Simulation summary

At the r²SCAN ΔSCF level, Ga-site Tc in gallium phosphide (charge 0, atom: P with 1 Tc at 2.29 Å and 3 Ga at 2.38 Å, 2.3 Å from the defect) (remark: such values missed their lab check, which had only other elements; one k-point can split like atoms by about 0.3 eV) shows a core-level P 2p binding-energy shift (relative to the perfect crystal) of 0.00 eV, an initial-state part of the P 2p shift (relative to the perfect crystal) of 0.06 eV and a final-state (screening) part of the P 2p shift (relative to the perfect crystal) of -0.06 eV.
At the PBEsol ΔSCF on r²SCAN geometries level, a complex of an In vacancy defect and In-site Sn in indium phosphide (charge -2, atom: P with 3 In at 2.52 to 2.53 Å, 2.2 Å from the defect) (remark: such values missed their lab check, which had only other elements; one k-point can split like atoms by about 0.3 eV) shows a core-level P 2p binding-energy shift (relative to the perfect crystal) of -0.95 eV.
According to HSE06 ΔSCF on r²SCAN geometries, Al on Ge's site next to P on Ge's site in α-quartz GeO2 (space group P3121) (charge 0, atom: P with 4 O at 1.50 to 1.56 Å, part of the defect) (remark: such values missed their lab check, which had only other elements) has a core-level P 2p binding-energy shift (relative to P on Ge's site at charge +1) of -0.90 eV.
At the HSE06 ΔSCF on r²SCAN geometries level, a complex of C-site P and Si-site Mg in 4H-silicon carbide (4H polytype, charge -1, on the C site with 4 Si at 1.89 Å and the Si site with 4 C at 1.88 to 1.89 Å, atom: P with 3 Si at 2.12 to 2.13 Å and 1 Mg at 2.32 Å, part of the defect) (remark: such values missed their lab check, which had only other elements) shows a core-level P 2p binding-energy shift (relative to P on Si's site at charge +1) of -4.65 eV.
According to PBEsol ΔSCF on r²SCAN geometries, P on N's site next to interstitial Li in wurtzite GaN (space group P63mc) (charge +1, atom: P with 4 Ga at 2.21 to 2.23 Å and 1 Li at 2.54 Å, part of the defect) (remark: such values missed their lab check, which had only other elements) has a core-level P 2p binding-energy shift (relative to P on Ga's site at charge +2) of -5.21 eV.
At the PBEsol ΔSCF on r²SCAN geometries level, P on Ge's site next to Sb on Si's site in zinc-blende SiGe (space group F-43m) (an ordered alloy, charge 0, atom: P with 3 Si at 2.26 to 2.27 Å, part of the defect) (remark: such values missed their lab check, which had only other elements; one k-point can split like atoms by about 0.3 eV) shows a core-level P 2p binding-energy shift (relative to P on Ge's site at charge +1) of -1.51 eV.
According to r²SCAN ΔSCF, a complex of Hf-site Y and Si-site P in zircon-type hafnium silicate (charge 0, atom: P with 4 O at 1.53 to 1.55 Å, part of the defect) (remark: such values missed their lab check, which had only other elements) has a core-level P 2p binding-energy shift (relative to P on Si's site at charge +1) of -0.44 eV, an initial-state part of the P 2p shift (relative to P on Si's site at charge +1) of -0.47 eV and a final-state (screening) part of the P 2p shift (relative to P on Si's site at charge +1) of 0.03 eV.